cubic Y2O3 (space group Ia-3), Bi on Y's site, on the Y site with 6 O neighbours at a mean 2.28 Å, net spin 1 μB at charge -1 and 0 μB at charge -2, in a metastable form at charge -1
functional: DFT-HSE06
remark: one charge is never the lowest (negative U)
configuration coordinate displacement ΔQ for the -1/-2 transition: 4.29 amu^½ Å
peak atomic displacement for the -1/-2 charge-state pair: 0.27 angstrom

α-Al2O3 (space group R-3c), Si on Al's site, net spin 0 μB at charge -1 and 1 μB at charge -2
functional: DD-r²SCAN
remark: it has rearranged away from the named sites
configuration coordinate displacement ΔQ for the -1/-2 transition: 3.60 amu^½ Å
peak atomic displacement for the -1/-2 charge-state pair: 0.41 angstrom

carbon (space group Fd-3m, #227), H at an interstitial site neighboring a vacancy, M_tot = 2 μ_B at q = -1, M_tot = 1 μ_B at q = -2
functional: DFT-HSE06
configuration coordinate displacement ΔQ for the -1/-2 transition: 0.41 amu^½ Å
peak atomic displacement for the -1/-2 charge-state pair: 0.11 angstrom

gallium arsenide, missing As atom neighboring a Zn-on-Ga substitution, M_tot = 0 μ_B at q = +2, M_tot = 1 μ_B at q = +1
functional: DFT-HSE06
remark: one charge is never the lowest (negative U)
configuration coordinate displacement ΔQ for the +2/+1 transition: 5.75 amu^½ Å
peak atomic displacement for the +2/+1 charge-state pair: 0.59 angstrom

silicon, Fe at an interstitial site neighboring a substitutional C atom, net magnetization 3 μB (q = +1), 2 μB (q = 0), metastable geometry for q = 0
functional: DFT-r2SCAN
remark: the pair isn't bound at some charges
configuration coordinate displacement ΔQ for the +1/0 transition: 1.34 amu^½ Å
peak atomic displacement for the +1/0 charge-state pair: 0.08 angstrom

monoclinic gallium oxide, H at an interstitial site neighboring a Fe-on-Ga substitution, Ga site type: 6 × O at mean 2.00 Å, spin polarization 4 μB at q = +2 and 5 μB at q = +1
functional: DD-r²SCAN
remark: the pair isn't bound at some charges
configuration coordinate displacement ΔQ for the +2/+1 transition: 1.88 amu^½ Å
peak atomic displacement for the +2/+1 charge-state pair: 0.15 angstrom

zircon-type ZrSiO4, N-on-O substitution, net magnetization 1 μB (q = +2), 0 μB (q = +1), metastable geometry for q = +1
functional: DFT-HSE06
remark: one charge is never the lowest (negative U); the same atoms are lower as another defect
configuration coordinate displacement ΔQ for the +2/+1 transition: 1.82 amu^½ Å
peak atomic displacement for the +2/+1 charge-state pair: 0.12 angstrom

CuAu-I ordered GaInAs2 (space group P-4m2, #115), Fe-on-Ga substitution, M_tot = 5 μ_B at q = 0, M_tot = 4 μ_B at q = -1
functional: DD-r²SCAN
configuration coordinate displacement ΔQ for the 0/-1 transition: 1.32 amu^½ Å
peak atomic displacement for the 0/-1 charge-state pair: 0.03 angstrom

aluminum nitride, N self-interstitial, M_tot = 0 μ_B at q = +3, M_tot = 1 μ_B at q = +2
functional: HISS
configuration coordinate displacement ΔQ for the +3/+2 transition: 3.17 amu^½ Å
peak atomic displacement for the +3/+2 charge-state pair: 0.48 angstrom

HfO2 (space group Pca21), interstitial O, net spin 0 μB at charge +2 and 1 μB at charge +1, in a metastable form at charge +2
functional: DFT-HSE06
remark: one charge is never the lowest (negative U)
configuration coordinate displacement ΔQ for the +2/+1 transition: 6.07 amu^½ Å
peak atomic displacement for the +2/+1 charge-state pair: 0.67 angstrom

4H-silicon carbide, C self-interstitial neighboring a S-on-C substitution, quasi-cubic (k) C site, total magnetic moment 1 μB for q = +3 and 0 μB for q = +2, metastable configuration for q = +2
functional: HISS
remark: the pair isn't bound at some charges
configuration coordinate displacement ΔQ for the +3/+2 transition: 2.04 amu^½ Å
peak atomic displacement for the +3/+2 charge-state pair: 0.44 angstrom

rutile titanium dioxide, Re-on-Ti substitution, net magnetization 1 μB (q = +2), 2 μB (q = +1), metastable geometry for q = +1
functional: DD-r²SCAN
remark: depends on the cell's size
configuration coordinate displacement ΔQ for the +2/+1 transition: 1.73 amu^½ Å
peak atomic displacement for the +2/+1 charge-state pair: 0.09 angstrom

alpha-quartz SiO2 (space group P3221), P on Si's site next to interstitial H, net spin 1 μB at charge +1 and 0 μB at charge 0, in a metastable form at charge 0
functional: DFT-r2SCAN
remark: it has rearranged away from the named sites; one charge is never the lowest (negative U)
configuration coordinate displacement ΔQ for the +1/0 transition: 2.98 amu^½ Å
peak atomic displacement for the +1/0 charge-state pair: 0.72 angstrom

rutile SnO2 (space group P42/mnm), Ca on Sn's site, net spin 1 μB at charge -1 and 0 μB at charge -2
functional: HISS
configuration coordinate displacement ΔQ for the -1/-2 transition: 3.21 amu^½ Å
peak atomic displacement for the -1/-2 charge-state pair: 0.17 angstrom

wurtzite ZnO (space group P63mc), Cu on Zn's site next to a vacancy of Zn, net spin 3 μB at charge 0 and 2 μB at charge -1
functional: DFT-HSE06
configuration coordinate displacement ΔQ for the 0/-1 transition: 2.58 amu^½ Å
peak atomic displacement for the 0/-1 charge-state pair: 0.16 angstrom

hexagonal lanthanum oxide (space group P-3m1, #164), N-on-O substitution, M_tot = 0 μ_B at q = +5, M_tot = 1 μ_B at q = +4
functional: HISS
remark: an unsure charge correction
configuration coordinate displacement ΔQ for the +5/+4 transition: 3.69 amu^½ Å
peak atomic displacement for the +5/+4 charge-state pair: 0.18 angstrom